Formula & Symmetry & Method & Remark & net magnetic moment μ [Bohr magnetons per atom] & observed \\
\hline
vanadyl molybdate (VMoO$_{5}$) & P4/n & r²SCANh & in its own antiferromagnetic order & 0.00 & - \\
inverse spinel nickel ferrite & Imma & B3LYP & - & 0.29 & NiFe2O4 (inverse spinel, Fd-3m): saturation moment per atom 0.329 μB (extrapolated to 0 K) \\
copper aluminate spinel & - & LAK & - & 0.14 & - \\
AgGeYb & P$\bar{6}$2m & revPBE+D3 & - & 0.00 & - \\